First-principles data

Sr2PdAuIn4 [Amm2], (010) surface, 9.1 Å film
functional: HSE06 hybrid DFT
remark: doubtful: it includes the strain energy of another functional's geometry
surface energy: 0.8 J/m²

zirconium titanium niobium nitride Zr2TiNbN4 [P-6m2]
functional: DFT (PBEsol)
lowest optical phonon at the zone centre (negative if imaginary): 116.5 cm⁻¹